Calculations on 3-fold coordinated V_O with a neighboring Sn atom in ZrO₂ for Δμ(O) = −3.9 eV with VASP (PBEsol, Makov-Payne) yield an optical depth of the first electron of 2.61 eV, a correlation energy U of -0.587 eV and a binding energy of 0.368 eV.